Q: What does r²SCAN+U+rVV10 give for Fe₂(SO₄)₂(OH)₂·7H₂O (P1, no. 1)?
A: The highest magnetic moment on any atom is 4.06 μB, the saturation magnetisation μ_0M_s is 0.00 T and the energy by which FM order is favored over the best competing order is -60 meV per magnetic atom.

Q: What does PBEsol+DMFT at 600 K with a fixed double counting, paramagnetic give for KFe₂Se₃ (potassium iron selenide) (Cmcm, no. 63) (double counting: fixed, kelvin: 600)?
A: The long-time μ_loc (DMFT) is 2.30 μB and the instantaneous local moment from dynamical mean-field theory is 2.71 μB.